Calculated properties

film of K₂S (110) on ScNiBi (110), lattice match 2 | r²SCAN+rVV10 with HSE06 band edges | valence offset (film less substrate): -3.09 eV | conduction offset (film less substrate): 0.0588 eV
TaNi₃ (001)/WC (112̄0) interface | r²SCAN+rVV10 | work of separation: 4.78 J/m² | shortest distance across: 2.12 Å | contact potential: 0.136 eV